Calculated properties

[PET-OMat-S (machine-learned potential)] VSiC2 (P6_3mc): C44 = 50.60 GPa
[MACE-MPA-0 (machine-learned potential)] KYSn2O6 (P4/mmm): C44 = 78.47 GPa, Poisson's ratio (Voigt–Reuss–Hill average) = 0.259, longitudinal sound speed in the polycrystalline material = 6.886 km s⁻¹, speed of sound (shear waves, polycrystal) = 3.925 km s⁻¹, Debye temperature from elastic constants = 546.0 K